RaBaPo2 (P-3m1, No. 164) | r²SCAN | net spin moment 0.00 μB per atom